r2SCAN predicts that Nb3Si2 in P4/mbm (at 300 K) has a frequency below which heat is carried (50%) of 102 cm-1 and a frequency below which heat is carried (90%) of 165 cm-1.
r2SCAN gives ZrO2 in Pnma, orthorhombic (at 600 K) a frequency below which heat is carried (50%) of 90 cm-1 and a frequency below which heat is carried (90%) of 311 cm-1.
r²SCAN+rVV10 gives Ga2BaSe4 in Cccm, orthorhombic (at 300 K) a frequency below which heat is carried (50%) of 36 cm-1 and a frequency below which heat is carried (90%) of 115 cm-1.
r²SCAN+U predicts that Mg30NiFeO32 in P4/mmm (at 300 K) has a frequency below which heat is carried (50%) of 75 cm-1 and a frequency below which heat is carried (90%) of 315 cm-1.
r²SCAN+rVV10 gives FeVSe2 in P-4m2 (at 600 K) a frequency below which heat is carried (50%) of 48 cm-1 and a frequency below which heat is carried (90%) of 119 cm-1.
r²SCAN+rVV10 gives UCa2K3Te6 in C2/m, monoclinic (at 300 K) a frequency below which heat is carried (50%) of 36 cm-1 and a frequency below which heat is carried (90%) of 72 cm-1.
r2SCAN predicts that WAl2O6 in P4_2/mnm, tetragonal (at 300 K) has a frequency below which heat is carried (50%) of 81 cm-1 and a frequency below which heat is carried (90%) of 289 cm-1.
r2SCAN gives Sr2CuAs2O8 in C2/m, monoclinic (at 300 K) a frequency below which heat is carried (50%) of 55 cm-1 and a frequency below which heat is carried (90%) of 386 cm-1.